DFT results

[HSE06 on r²SCAN geometries] low-density a-InGaZnO4 (ρ = 5.53 g/cm³), Ga atom (bonded to 4 O; 2.60 Å from the defect) at an O vacancy (charge 0; the missing O was bonded to 1 In, 1 Ga and 1 Zn; nearest metals Zn at 2.2 Å, In at 2.2 Å, Ga at 2.6 Å, Zn at 3.2 Å and Zn at 3.3 Å) (remark: such values missed their lab check; a learned potential made the glass; it may ionize in a larger cell): ⁷¹Ga quadrupole coupling constant (C_Q) = 20.3 MHz